Simulation summary

one-shot HSE06 on r2SCAN+rVV10 orbitals and geometries run on free-standing (111) slab of cubic (Fm-3m) ZrO2 with 5 cation layers, at -1.5% biaxial strain, bare, held to its symmetry (remark: this method missed its lab check; keeps its phase only while its symmetry is held; the k-mesh can miss a band edge) finished: ionisation energy (from the bulk band edge, mean of both faces) = 8.03 eV
one-shot HSE06 on r2SCAN+rVV10 orbitals and geometries run on a free-standing (101) film of 4 cation layers cut from tetragonal (P42/nmc) HfO2, indexed on a 3.6 × 3.6 × 5.2 Å cell, bare (remark: not checked against measurements; the k-mesh can miss a band edge) finished: ionisation energy (mean of both faces) = 7.91 eV, electron affinity (mean of both faces) = 1.88 eV, calculated band gap (counting any surface states) = 6.03 eV
r2SCAN+rVV10 run on a free-standing (001) film of 6 cation layers cut from monoclinic (P21/c) Hf0.5Zr0.5O2, Hf and Zr in alternate planes, with 1 × (O added as a peroxide) on each face per 27 Å² cell (remark: the same calculation in HSE06 missed its lab check; the k-mesh can miss a band edge) finished: ionisation energy (from the bulk band edge, face with the higher vacuum level) = 7.88 eV, ionisation energy (from the bulk band edge, face with the lower vacuum level) = 7.54 eV